Calculations on O3-NaScO₂ (R3̄m, No. 166) with r²SCAN yield an E_f of -3.11 eV/atom.
With r2SCAN+U, we obtain for Mg2As2O7 (C2) an E_f of -2.14 eV/atom.
With r2SCAN+U+rVV10, we obtain for Zr₅Sn₅O₁₄ (P1, No. 1) an E_f of -2.62 eV/atom.
Calculations on Sc₃SnO (P4/mbm, No. 127) with r²SCAN yield an E_f of -1.63 eV/atom.
Calculations on Cu₄Mo₅O₁₇ (P1̄, No. 2) with r²SCAN yield an E_f of -1.72 eV/atom.
Calculations on Ti₅Sn₃O (P6₃/mcm, No. 193) with r²SCAN yield an E_f of -0.92 eV/atom.
Calculations on HgZn₇In₁₆O₃₂ (P4̄3m, No. 215) with r2SCANh yield an E_f of -1.72 eV/atom.
With r²SCAN, we obtain for Sc2Pt5Ga (Pbam) an E_f of -1.11 eV/atom.